Compound; Symmetry; Method; Result
As2 Mg1 S4; C2/m, monoclinic; r2SCAN+rVV10; "nearest neighbours (As–S) 2.20 Å; nearest neighbours (Mg–S) 2.55 Å"
Al3 I1 Te3; Pnma, orthorhombic; r2SCAN+rVV10; "nearest neighbours (Al–I) 2.51 Å; nearest neighbours (Al–Al) 2.55 Å; nearest neighbours (Al–Te) 2.64 Å"